At the r2SCAN+rVV10 shifted to the HSE06 gap level, NH₄LuCl₄ [#15] shows a long-wavelength index of refraction of 1.69, an ε∞ of 2.85, a n at 589 nm of 1.71, an optical birefringence (λ → ∞) of 0.031, a Δn at 589 nm of 0.034 and an Abbe number Vd of 44.

According to r2SCAN+rVV10, the 119Sn Mössbauer spectrum of Rb₂BaSn₂Te₄ [#12] has a Sn Mössbauer isomer shift with respect to CaSnO₃ or SnO₂ of 2.92 mm/s, a quadrupole splitting (QS) at the Sn site of 0.71 mm/s, a Vzz(Sn) of -8.44 ×10²¹ V/m² and an EFG asymmetry parameter η at the Sn site of 0.29.

According to r2SCAN, HfTiAs2 [P-6m2] has an unscreened plasma energy of the conduction electrons of 2.49 eV, a minimum unscreened plasma energy over polarizations of 1.89 eV, a position of the lowest plasmon resonance of 19.21 eV, a localised surface plasmon Q factor (−ε1/ε2) for 633 nm light of 0.11, a fraction of incident sunlight absorbed by an opaque specimen of 47 % and a luminous transmittance T_lum for a 10 nm thin film of 34 %.

At the r2SCAN level, Ag4Cl3F [Pmmn] shows a formation energy per atom of -0.73 eV atom⁻¹.